Computed values

| formula | space group | system | functional | remark | surface energy σ [J/m^2] |
|---|---|---|---|---|---|
| ScV2(110) surface | I4/mmm, #139 | 4.5 Å film | HSE06 | doubtful: it includes the strain energy of another functional's geometry | 1.93 |
| Co4NiAl5(110) surface | P4/mmm, #123 | 8.0 Å film | MACE-MPA-0 (machine-learned potential) | - | 1.98 |
| VIr2(101) surface | I41/amd, #141 | 3.7 Å film | MACE-MPA-0 (machine-learned potential) | - | 2.78 |
| YbAu3 | Pmmn | (001) surface, 15.6 Å film | PBEsol | - | 1.12 |
| ZrTiN(001) surface | C2/m, #12 | 14.8 Å film | HSE06 | doubtful: it includes the strain energy of another functional's geometry | 1.86 |
| Sr2CeO4 | Pbam | (100) surface, 9.1 Å film | r²SCAN+D3(BJ) | doubtful: it includes the strain energy of another functional's geometry | 1.39 |
| TaCrGaC(11-20) surface | P-3m1, #164 | 7.5 Å film | HSE06 | doubtful: it includes the strain energy of another functional's geometry | 1.53 |
| Bi2O2S | Pnnm | (001) surface, 7.6 Å film | CHGNet 0.3.0 (machine-learned potential) | - | 0.37 |
| cubic Pt3Al(311) surface | - | 3.5 Å film | PBEsol | doubtful: the cells may differ in a second way, such as a distortion that only some of them made, so their differences needn't come from the stated change | 2.29 |
| ordered HfAs0.5P0.5(11-20) surface | P63/mmc, #194 | 5.5 Å film | PBEsol | - | 1.92 |
| Sr6SeTe5 | C2/m | (010) surface, 20.8 Å film | r²SCAN+SOC | doubtful: it includes the strain energy of another functional's geometry | 0.63 |
| LaYBC2(100) surface | I4mm, #107 | 5.6 Å film | PET-OMat-S (machine-learned potential) | doubtful: the cell's symmetry or starting geometry may have kept it from a lower structure | 1.30 |
| ordered InAs0.4Sb0.6(010) surface | Cm, #8 | 9.0 Å film | r²SCAN+SOC | doubtful: it includes the strain energy of another functional's geometry | 0.45 |
| BaSr2Mg2In2(11-20) surface | R-3m, #166 | 5.2 Å film | SG4 | doubtful: it includes the strain energy of another functional's geometry | 0.57 |
| TaCoCuAl(110) surface | F-43m, #216 | 6.3 Å film | r²SCAN | - | 2.26 |
| KRh2P2(100) surface | I4/mmm, #139 | 5.8 Å film | r²SCAN | - | 1.15 |
| Pt4CuGa | C2/m | (100) surface, 5.5 Å film | PET-MAD-S 1.6 (machine-learned potential) | - | 1.67 |
| Pt2Sn(100) surface | I4/mmm, #139 | 5.9 Å film | PBEsol | - | 1.57 |
| Ru3Co(0001) surface | P63/mmc, #194 | 4.2 Å film | r²SCAN | doubtful | 2.44 |
| SrZnGa2(010) surface | Cmcm, #63 | 10.6 Å film | r²SCAN | - | 0.65 |
| PtAgO2(001) surface | P2/m, #10 | 14.0 Å film | MACE-MPA-0 (machine-learned potential) | - | 0.29 |
| BaZn2Sb2(11-20) surface | P-3m1, #164 | 9.1 Å film | HSE06 | doubtful: it includes the strain energy of another functional's geometry | 0.39 |
| ordered Ca3Ga0.5Al0.5(100) surface | I4/mmm, #139 | 5.2 Å film | HSE06 | doubtful: it includes the strain energy of another functional's geometry | 0.55 |
| ZrMnPt2 | I4/mmm | (100) surface, 8.0 Å film | PET-OMat-S (machine-learned potential) | - | 1.67 |